Simulation summary

compound	symmetry	case	method	remark	result
Zn₆S₂TeSe₃	P1	uniaxial [001] strain of +1.5%	r²SCAN	-	static dielectric constant 9.6
α-V₂O₅	Pmmn	under biaxial strain of -3% in the (100) plane	r²SCAN	-	d_max from V to its first coordination shell 1.972 angstrom; lattice strain perpendicular to the (100) planes 1.835 %
SnLi₂K₂Te₄	Fmm2	under biaxial strain of +2.4% in the (001) plane	r²SCAN	-	d_max from Sn to its first coordination shell 2.789 angstrom; lattice strain perpendicular to the (001) planes -0.734 %
La2PdCu3	Pmm2	-	SCAN+rVV10	doubtful: it includes the strain energy of another functional's geometry	enthalpy of formation -0.41 eV atom⁻¹
Zn₃Au₂	R3̄m	lattice fixed to that of Pd₂Zn₃	r²SCAN+D3(BJ)	-	density of states within about 0.2 eV of the Fermi energy 0.201 states/eV per atom
Ni₂Nb₂Y	I4/mmm	-	optB86b-vdW	-	density of states within about 0.2 eV of the Fermi energy 1.425 states/eV per atom
fcc Au	-	uniaxial [001] strain of +3%	GGA-PBEsol	doubtful: the k-mesh, or the interpolation on it, may be too coarse	E(ε) − E(0) 0.959 meV/atom
Sc₂CH₂	P3̄m1	-	WC	-	density of states within about 0.2 eV of the Fermi energy 0.144 states/eV per atom